DFT results

clean (0001) facet of Ru, (2,4-dimethylpentadienyl)(ethylcyclopentadienyl)ruthenium adsorbed on a full inhibitor layer of 3-hexyne (bound by hexyne → C6H9* + ½ H2; 3.2 per nm²), less one molecule per cell,, 1.57 nm² surface unit cell, gas-phase pressure of 10 Pa by transition-state theory on rev-vdW-DF2//r²SCAN+rVV10 (remark: not checked against measurements; with estimated vibrations) → base-10 logarithm of the equilibrium fractional coverage of the intact adsorbate at 250 °C, without reactions -10.7